DFT results

clean C54-TiSi₂(001) surface, tetrakis(dimethylamido)hafnium adsorbed on a full inhibitor layer of aniline (bound by aniline → C6H6N* + H*; 4.5 per nm²), less one molecule per cell,, supercell area of 1.57 nm² / transition-state theory on rev-vdW-DF2//r2SCAN+rVV10 (remark: not checked against measurements; other bonds change too; the slab has a lower form; with estimated vibrations) / Arrhenius activation energy of molecular desorption (250 °C) 0.68 eV / log10 of the rate constant of molecular desorption in s⁻¹ (150 °C) 11.0 / log10 of the rate constant of molecular desorption in s⁻¹ (250 °C) 12.6
TaN(001)/monoclinic HfO₂(001)/TaN(001), O atom (bonded to 2 Hf at 2.05 to 2.12 Å and 2 Ta at 2.27 to 2.49 Å; 1.8 Å into the monoclinic HfO2(001) from the electrode's outer plane) in a stack / r2SCAN ΔSCF (remark: atoms' shifts narrowly missed their lab check; one small model of the interface; the stack has a lower, rebuilt form; the oxide's binding energies are probably too high) / core-level O 1s binding energy (from the Fermi level, calibrated to one measured line) 531.43 eV
MgCp2 adsorbed on Ru(0001), with a full layer of H in fcc hollows, molecular adsorption, coverage 0.99 nm⁻² / vdW-DF2 (remark: not checked against measurements) / adsorption energy (negative if bound) -0.47 eV
MgO (Fm3̄m), sheared along [110] on (001), cell otherwise free to relax / DFT (r2SCAN) / volume change (at 1.4% shear strain) 0.0 % / volume change (at 3.5% shear strain) 0.0 % / volume change (at 7% shear strain) 0.0 % / volume change (at 10.5% shear strain) 0.1 % / volume change (at 14% shear strain) 0.3 % / volume change (at 17.5% shear strain) 0.6 %
hydroxylated monoclinic HfO₂(001) surface bearing 7.6 bridging OH/nm², etch step *Hf + *OH + HI(g) → *Hf-I + H2O(g) (HI turning OH into H2O), cell area 1.06 nm² / HSE06-D3(BJ)//r2SCAN+rVV10 (remark: not checked against measurements) / adsorption energy before reaction (negative if bound) -0.56 eV / reaction energy (from the separated reactants to the separated products) -0.03 eV / reaction energy (from the separated reactants to the adsorbed products, before desorption) -1.16 eV / desorption energy of the gaseous product 1.14 eV
bare TiN(100), reaction Ru(C6H6)(chd) → Ru(chd)* + C6H6* (Ru(C6H6)(chd) = (benzene)(1,3-cyclohexadiene)ruthenium) at a full inhibitor layer of acetylacetone (enol) (bound by Hacac → C5H7O2* + ½ H2; 3.4 per nm²), less one molecule per cell,, 1.78 nm² cell, gas at 10 Pa / transition-state theory on rev-vdW-DF2//r2SCAN+rVV10 (remark: not checked against measurements; from a constrained structure, not a true saddle; with estimated vibrations) / log10 of the reverse rate constant in s⁻¹ (250 °C) 6.2
near-interface Si dangling bond with three N back-bonds at Si₃N₄ on both polar faces of GaN, 5.1 Å into the amorphous Si3N4 from interface 2, the N face, (000-1), of GaN against Si3N4, total charge 0, reaction: Si-H + H′2 → Si-H′ + HH′ / r2SCAN+rVV10 (remark: one path at one site in one model; not checked against measurements) / reaction energy (final less initial state) 0.00 eV
Co (Fm-3m), free-standing 0.46 nm diameter [110] nanowire, 4 atoms per repeat / r2SCAN on rescaled PBEsol geometries (remark: not checked against measurements) / excess energy over the bulk crystal (0 K) 1.562 eV/atom / excess energy per nominal surface area (0 K) 2.72 J/m²
Al(hfac) adsorbed on Ir(111), hfac: hexafluoroacetylacetonate / rev-vdW-DF2 / shortest bond from adsorbate Al to surface Ir 2.50 Å / shortest bond from adsorbate O to surface Ir 2.13 Å / shortest bond from adsorbate C to surface Ir 2.16 Å / longest Al-O bond length within the adsorbate 1.89 Å / longest O-C bond length within the adsorbate 1.44 Å / longest C-C bond length within the adsorbate 1.54 Å
wurtzite Al0.75Sc0.25N with Ga on 50% of the cation sites, stress-free, one quasi-random Ga24Sc12Al12N48 cell / r2SCAN+rVV10 / density 4.728 g/cm³ / effective polar phonon frequency (perpendicular to c) 569 cm-1 / effective polar phonon frequency (along c) 496 cm-1
hydrogenated amorphous SiCN with 21 atomic percent hydrogen (simulated as Si₄₆N₃₂C₂₆H₂₈), reaction Si-C + HF → Si-F + H-C of one molecule with one Si-C bond, at a 1.91 Å scissile bond chosen as representative, where the attacked silicon has 2 N and 2 C ligands and the leaving carbon binds 4 Si, its other bonds at 98°, 118° and 137° to this one / rev-vdW-DF2 on r2SCAN+rVV10 geometries (remark: the same calculation in r2SCAN+rVV10 missed its lab check on reaction energies; the glass is a bond-switching model; other bonds change too; this glass's gap and easiest reactions may be those of defects) / reaction energy (from the free gas and the empty glass, negative if favourable) -0.24 eV
SiCl₃F_ad → SiCl₃_ad + F_ad on PtSi (011) (Si-terminated, axes b < a < c) / harmonic transition-state theory on RPBE//rev-vdW-DF2 (remark: the reactant is unbound in this method, so this means little) / log10 of the forward rate constant in s⁻¹ (200 °C) 0.9 / log10 of the forward rate constant in s⁻¹ (300 °C) 2.9 / log10 of the forward rate constant in s⁻¹ (400 °C) 4.3